Task: estimate the PBEsol + harmonic transition-state theory on rescaled r2SCAN geometries and vibrations result for Clᵢ migration in dimolybdenum carbide (Mo₂C) [Pbcn] (along [001], the fastest diffusion direction, p(HCl) = p(H₂) = 1 bar, assuming a dilute solution and no compound formation) (remark: not checked against measurements; the lowest interstitial has a host atom off its site, which may take a high barrier to reach; in the undisturbed crystal it would dissolve less, bind to vacancies more strongly and perhaps move faster; the small cell strains the saddle, raising its energy; one saddle of the network is mostly a move of host atoms, with an assumed prefactor; reaching this path from the most stable site may cost more).
Answer: log₁₀ of the permeability Φ (atoms m⁻¹ s⁻¹) at 100 °C -69.5, log₁₀ of the permeability Φ (atoms m⁻¹ s⁻¹) at 400 °C -31.2 and log₁₀ of the permeability Φ (atoms m⁻¹ s⁻¹) at 800 °C -13.4

Q: What does r2SCAN+rVV10 give for the reaction Ge-Se + H2O → Ge-OH + H-Se of one molecule with one Ge-Se bond in a-GeSe (for one 2.43 Å bond between the attacked Ge (bound to 2 Se, 2 Ge) and the leaving Se (bound to 2 Ge, bond angle 94°), selected for a low-energy transition state) (remark: a learned potential made the glass)?
A: The zero-point correction ΔE_ZPE for the intact molecule adjacent to the bond before reaction (vs. isolated molecule and pristine glass) is 0.06 eV and the zero-point vibrational energy correction to the reaction energy (isolated molecule and bare glass as reactants) is -0.01 eV.

Task: estimate the optB86b-vdW result for a parallel bilayer of CdI2-type ZnBr2 on HfSe2 midway between AbC AbC and AbC BcA stacking (atomic planes listed from the bottom, A/B/C for anions, layers strained to share one in-plane unit cell) (remark: not checked against measurements; sensitive to the choice of valence shells).
Answer: bilayer energy minus that of the AbC AbC stacking sequence 18.12 meV per unit cell and interlayer spacing d (between the facing atomic planes) 3.281 Å

Task: estimate the DFT-PBEsol result for the band of the S-H stretch of weakly hydrogen-bonded SH2 bonded to Zn (the higher in wavenumber of 2 such; one mode per cell) at the reacting site before the step S-H* + MoO2Cl2 → S-MoO2Cl* + HCl on one-third dissociated H₂S monolayer on zinc-blende ZnS(110) (one molecule per surface Zn, fragments SH and H) (1.2 nm² supercell).
Answer: ω_harm 2203 cm^-1